Calculated properties

| compound | case | method | calculated energy band gap [eV] |
|---|---|---|---|
| CuPt-ordered Ga0.5Al0.5As | biaxially strained by +3.6% in the (0001) plane, cell otherwise fixed | SCAN | 0.5 |